CrPt5 in P4/mmm, -0.5% biaxial strain in the (001) plane by PBEsol+DMFT => largest long-lived d-shell local moment in the paramagnetic state 1.061 μB, largest instantaneous d-shell moment m_inst 2.340 μB, effective mass enhancement 1.358
RhPt7 in Fm-3m, lattice fixed to that of RhLi7 by PBEsol+DMFT => largest long-lived d-shell local moment in the paramagnetic state 0.275 μB, largest instantaneous d-shell moment m_inst 1.300 μB, effective mass enhancement 1.055